First-principles data

Calculations on the etch step *ZrF2 + *O + HF(g) + H2O(g) → *ZrF2-F + *O-H + H2O(g) (HF splitting its H-F bond over ZrF2 and O, with H2O as the proton's relay) on fluorinated monoclinic ZrO2(001), with 7.5 bridging F per nm² (1.07 nm² cell) with r2SCAN+rVV10 yield a newly formed Zr–F bond distance in the product state of 1.93 angstrom and a newly formed O–H bond distance in the product state of 0.97 angstrom.